Simulation summary

When Ta substituting for Cr in Cr2AlC MAX phase (P63/mmc) (1 in 16) is calculated with SevenNet-l3i5 (machine-learned potential), the substitution energy is 0.08 eV. We ran r²SCAN on substitutional iron on the cobalt site (Fe_Co) in YTi2Co2 (I4/mmm, no. 139) (1 in 10) and found that its substitution energy is 0.82 eV. When P substituting for O (site 1 of 4) in Sr2GeO4 (P21/c) (1 in 16) is calculated with DFT-LDA (remark: doubtful: it includes the strain energy of another functional's geometry), the substitution energy is 6.34 eV. We ran r²SCAN on substitutional tantalum on the titanium site (Ta_Ti) in dititanium carbide (Ti2C) (I41/amd, no. 141) (1 in 16) and found that its substitution energy is 0.22 eV. We ran rVV10 on substitutional bismuth on the sulfur site (Bi_S) (site 3 of 6) in Sb3AsS6 (P21/m, no. 11) (1 in 24) and found that its substitution energy is 1.44 eV. We ran HSE on substitutional rhodium on the silicon site (Rh_Si) in CsCl-type ruthenium monosilicide (Pm-3m, no. 221) (1 in 16) and found that its substitution energy is 2.20 eV. When substitutional cadmium on the gold site (Cd_Au) in fluorite-type purple gold (1 in 8) is calculated with r2SCAN+D3(BJ) (remark: doubtful: it includes the strain energy of another functional's geometry), the substitution energy is 2.18 eV. When In substituting for Ge in KGeH3 (P21/m) (1 in 6) is calculated with r2SCAN+rVV10 (remark: doubtful: it includes the strain energy of another functional's geometry), the substitution energy is 1.15 eV. When substitutional beryllium on the silicon site (Be_Si) in CrB-type scandium monosilicide (Cmcm, no. 63) (1 in 14) is calculated with PET-OMat-S (machine-learned potential), the substitution energy is 1.22 eV. When Al substituting for Ni in CuAl2-type Ta2Ni (I4/mcm) (1 in 8) is calculated with r²SCAN, the substitution energy is 0.38 eV. When substitutional lead on the gallium site (Pb_Ga) in La2Ag3GaAl4 (P-4m2, no. 115) (1 in 4) is calculated with HSE, the substitution energy is 0.53 eV. We ran GGA-PBEsol on substitutional selenium on the antimony site (Se_Sb) (site 5 of 5) in Ga5AlPSb5 (P1, no. 1) (1 in 10) (remark: doubtful) and found that its substitution energy is -0.51 eV. We ran PET-OMAD-S (machine-learned potential) on substitutional antimony on the lead site (Sb_Pb) in Sr2PbSnO6 (P21/c, no. 14) (1 in 4) and found that its substitution energy is -2.16 eV. We ran GGA-PBEsol on substitutional silicon on the gallium site (Si_Ga) (site 2 of 3) in Ga3Al5As7Sb (Cm, no. 8) (1 in 6) (remark: doubtful) and found that its substitution energy is 1.26 eV. We ran PET-OMat-S (machine-learned potential) on Al substituting for Zn in Rb2ZnGeSe4 (I-42m) (1 in 4) and found that its substitution energy is -0.31 eV. When substitutional bismuth on the tellurium site (Bi_Te) in Li8N2Te (I41md, no. 109) (1 in 4) is calculated with r²SCAN, the substitution energy is 2.46 eV. When substitutional silicon on the antimony site (Si_Sb) in PoSbI (C2/m, no. 12) (1 in 12) is calculated with HSE06+D3(BJ), the substitution energy is 1.29 eV. When substitutional gallium on the arsenic site (Ga_As) in BaTaRuAs2 (I-4m2, no. 119) (1 in 10) is calculated with GGA-PBEsol, the substitution energy is 1.24 eV. When substitutional cadmium on the aluminum site (Cd_Al) in AlSnO3 (P-31m, no. 162) (1 in 6) is calculated with r²SCAN (remark: doubtful), the substitution energy is 8.18 eV. When substitutional phosphorus on the germanium site (P_Ge) (site 1 of 3) in Si8C5Ge3 (Cm, no. 8) (1 in 6) is calculated with r²SCAN, the substitution energy is -0.77 eV. When substitutional iron on the copper site (Fe_Cu) in SrCu2O2 (I41/amd, no. 141) (1 in 12) is calculated with r²SCAN, the substitution energy is 0.29 eV. We ran AM05 on Al substituting for Zn (site 1 of 3) in ZnSe (R3m) (1 in 12) (remark: doubtful: it includes the strain energy of another functional's geometry) and found that its substitution energy is 1.18 eV. We ran HSE on substitutional zinc on the palladium site (Zn_Pd) (site 2 of 3) in IrPd5 (P-6m2, no. 187) (1 in 45) (remark: doubtful: it includes the strain energy of another functional's geometry) and found that its substitution energy is -2.06 eV. We ran optB88-vdW on substitutional phosphorus on the nitrogen site (P_N) (site 2 of 2) in wurtzite-derived magnesium germanium nitride (1 in 16) (remark: doubtful: it includes the strain energy of another functional's geometry) and found that its substitution energy is 2.06 eV. When substitutional platinum on the iridium site (Pt_Ir) in Mg5IrPd4 (P4/mmm, no. 123) (1 in 4) is calculated with r²SCAN, the substitution energy is -1.19 eV. We ran AM05 on substitutional tungsten on the tantalum site (W_Ta) (site 4 of 4) in Ta4Cr2C3 (P3m1, no. 156) (1 in 16) (remark: doubtful: it includes the strain energy of another functional's geometry) and found that its substitution energy is 0.61 eV. When substitutional cadmium on the aluminum site (Cd_Al) in ZrRuAl (P31m, no. 157) (1 in 9) is calculated with r²SCAN, the substitution energy is 1.43 eV. When substitutional tin on the indium site (Sn_In) (next to 6 Ag and 2 In) in Sr3Ag8In3 (C2/m, no. 12) (1 in 6) is calculated with r²SCAN, the substitution energy is 0.10 eV. We ran r²SCAN on Ca substituting for Co in hcp Co (P63/mmc) (1 in 36) and found that its substitution energy is 3.16 eV. We ran optB88-vdW on substitutional zirconium on the niobium site (Zr_Nb) (8-fold site) in Nb4Mo3Cr (P4/mmm, no. 123) (1 in 16) (remark: doubtful: it includes the strain energy of another functional's geometry) and found that its substitution energy is 0.37 eV. We ran optB86b-vdW on substitutional gallium on the manganese site (Ga_Mn) in L21 MnCo2Ge (1 in 8) (remark: doubtful: it includes the strain energy of another functional's geometry) and found that its substitution energy is 0.20 eV. We ran r2SCAN+D3(BJ)-ATM on Zn replacing B in InAl₂BP₄ (Amm2, #38) (substitution level 1/4) and found that its substitution energy is -1.45 eV.